DFT (LDA) predicts that InIrMgZr (F-43m, no. 216) has an energy of formation of -0.55 eV/atom.
DFT-PBEsol gives AlIn3N2Sb2 (Cm, no. 8) an energy of formation of 0.12 eV/atom.
DFT (LDA) predicts that TiMoS3Se (P3m1) (remark: doubtful: it includes the strain energy of another functional's geometry) has an energy of formation of -1.10 eV/atom.
DFT-PBEsol predicts that Al3As2BN2 (P3m1, no. 156) has an energy of formation of 0.01 eV/atom.
DFT (r2SCAN) gives Ba4Cd2PSb3 (Cm, no. 8) an energy of formation of -1.05 eV/atom.
r²SCAN-L gives TiSn3S3Se5 (P3m1) (remark: doubtful: it includes the strain energy of another functional's geometry) an energy of formation of -0.64 eV/atom.
DFT (LDA) predicts that AlInSb2 (Pmmn, no. 59) has an energy of formation of 0.00 eV/atom.
hybrid DFT (HSE06) gives BaO6SrWZn (F-43m, no. 216) an energy of formation of -2.49 eV/atom.
vdW-DF3-opt2 gives CdMg3S3Te (R3m, no. 160) an energy of formation of -1.17 eV/atom.
WC predicts that InLuNb2O8 (Cm, no. 8) (remark: doubtful: it includes the strain energy of another functional's geometry) has an energy of formation of -2.81 eV/atom.
SevenNet-0 (machine-learned potential) predicts that B2InP3 (P3m1, no. 156) has an energy of formation of -0.12 eV/atom.
MS2 predicts that GaNbO4 (F-43m, no. 216) has an energy of formation of -2.22 eV/atom.